First-principles data

Ga₆AgLa (space group No. 123) | PET-OMAD-S (machine-learned potential) | lowest ω_opt(Γ) (< 0 if imaginary): 15.59 cm⁻¹
Mo3S5Se (space group R3), on the lattice of Zr3S5Se | r2SCAN+rVV10 | lowest ω_opt(Γ) (< 0 if imaginary): -29.31 cm⁻¹
NbHfSi₄C₆ (space group No. 8) | r2SCAN meta-GGA | lowest ω_opt(Γ) (< 0 if imaginary): 118.6 cm⁻¹
VCu₂S₄ (space group No. 111), biaxial ε_∥ = +0.8%, (001) plane | r2SCAN+D3(BJ) | lowest ω_opt(Γ) (< 0 if imaginary): 82.40 cm⁻¹
Ta₂Ba₃O₈ (space group No. 166) | DFT (PBEsol) | lowest ω_opt(Γ) (< 0 if imaginary): -61.28 cm⁻¹ | average electronic part of the relative permittivity: 3.776 | directionally averaged long-wavelength refractive index: 1.943 | optical birefringence (extraordinary minus ordinary): 0.035
Si11C (space group P3m1) | DFT (PBEsol) | lowest ω_opt(Γ) (< 0 if imaginary): 65.58 cm⁻¹
Ga2Al3Sb5 (space group Cm) | DFT (PBEsol) | lowest ω_opt(Γ) (< 0 if imaginary): 50.33 cm⁻¹
CaB₂O₄ (space group No. 66) | r2SCAN+D3(BJ) | lowest ω_opt(Γ) (< 0 if imaginary): 111.5 cm⁻¹ | average electronic part of the relative permittivity: 2.842 | directionally averaged long-wavelength refractive index: 1.686
RbPN₂ (space group No. 227) | r2SCAN meta-GGA | lowest ω_opt(Γ) (< 0 if imaginary): -56.12 cm⁻¹
CdKSbBrCl₅ (space group No. 1) | r2SCAN meta-GGA | lowest ω_opt(Γ) (< 0 if imaginary): 28.14 cm⁻¹ | average electronic part of the relative permittivity: 3.179 | directionally averaged long-wavelength refractive index: 1.783
SnAu₂Sb (space group No. 166) | HSE06 hybrid DFT | lowest ω_opt(Γ) (< 0 if imaginary): 79.77 cm⁻¹
NbAgRu (space group P63/mmc) | DFT (PBEsol) | lowest ω_opt(Γ) (< 0 if imaginary): -64.51 cm⁻¹